{"formula": "monoclinic CsCuCdSe2", "sg": "No. 12", "xc": "DD-r2SCANH", "calculated width of the largest electronic gap close to EF [eV]": 3.399, "calculated E_gap (HOMO-LUMO) [eV]": 3.399}
{"formula": "Co3Pt4Ni2", "case": "(100)-cut slab, ≈8-Å-thick layer with the outermost Pt substituted by Al, indices in the ordered crystal's lattice basis", "xc": "DFT (r2SCAN)", "electronic DOS in a window of about ±0.2 eV centered on the Fermi energy [states/eV per atom]": 0.676, "electron spin polarization in an energy window around EF [%]": -47.36, "largest atomic spin magnetic moment [μB]": 2.159}
{"formula": "ordered GaTe0.5S0.5", "case": "two-dimensional (2D) nanosheet", "xc": "DFT-PBEsol", "valence band maximum below the vacuum level [eV]": 5.51}
{"formula": "Ti5In", "sg": "Amm2", "case": "(010) surface, 5.9 Å film", "xc": "DFT (LDA)", "remark": "doubtful: it includes the strain energy of another functional's geometry", "surface energy per unit area [J m-2]": 1.74}
{"formula": "orthorhombic LaIrPd", "sg": "No. 74", "xc": "DFT-PBEsol", "mean atomic volume [A^3/atom]": 18.8}
{"formula": "hexagonal Y2PdAs2", "sg": "No. 186", "case": "(11-20) surface, 8.5 Å thin film", "xc": "rMS-RPBEl", "valence band maximum below the vacuum level [eV]": 3.56}
{"formula": "ScCo", "sg": "Pm-3m", "case": "(110) surface, 13.0 Å film", "xc": "WC", "net magnetic moment μ [μB/atom]": 0.15}
{"formula": "tetragonal Fe5Co3", "sg": "No. 139", "case": "(100) surface, 4.0 Å thin film", "xc": "HISS", "remark": "doubtful: the cells may be in different spin or electronic states, so their differences needn't come from the stated change", "electronic DOS in a window of about ±0.2 eV centered on the Fermi energy [states/eV per atom]": 0.100, "electron spin polarization in an energy window around EF [%]": 67.01}
{"formula": "Ta2AlC MAX phase", "sg": "No. 194", "xc": "HSE12s", "electronic DOS in a window of about ±0.4 eV centered on the Fermi energy [states/eV per atom]": 0.257}
{"formula": "wolframite-type InVO4", "sg": "P2/c", "case": "Na substituting for In, 1 in 4", "xc": "DFT (r2SCAN)", "remark": "doubtful", "substitution energy E_sub [eV]": 3.08}
{"formula": "ScZrPtPd", "case": "(110)-cut slab, thickness ≈ 9 Å, Ag substituted for the outermost Pd", "xc": "DFT-PBEsol", "average nearest-neighbor distance ⟨dNN⟩ [angstrom]": 2.712, "out-of-plane distance between the outermost atoms [angstrom]": 7.427, "distance from a substituent to the closest unsubstituted atom of the slab [angstrom]": 2.893}
{"formula": "triclinic In3Si3PTe8", "sg": "No. 1", "case": "near configuration", "xc": "HSE06+D3(BJ)", "calculated width of the largest electronic gap close to EF [eV]": 0.822, "calculated E_gap (HOMO-LUMO) [eV]": 0.000}
{"formula": "orthorhombic VNi", "sg": "No. 62", "case": "substitutional titanium on the vanadium site (10-fold site), site fraction 1/16", "xc": "PET-MAD-S 1.6 (machine-learned potential)", "substitution energy E_sub [eV]": -0.58}
{"formula": "VRh", "case": "(001)-cut slab, ~13 Å thick, indexed on the ordered crystal's axes", "xc": "v2-sregTM", "electronic DOS in a window of about ±0.2 eV centered on the Fermi energy [states/eV per atom]": 0.973}
{"formula": "tetragonal SrRuP", "sg": "No. 129", "case": "neutral ruthenium self-interstitial, 24-atom supercell, referenced to the pure elements", "xc": "optB88-vdW", "defect formation energy [eV]": 1.47}
{"formula": "tetragonal SrRhCoSi2", "sg": "No. 119", "xc": "v2-sregTM", "electronic DOS in a window of about ±0.4 eV centered on the Fermi energy [states/eV per atom]": 0.423}